With r2SCAN+U, we obtain for TlCeCu2Cl8 (Cmmm) a mean Bader basin volume (Tl) of 32.4 Å³, a mean Bader basin volume (Ce) of 18.1 Å³, a mean Bader basin volume (Cu) of 13.4 Å³ and a mean Bader basin volume (Cl) of 32.6 Å³.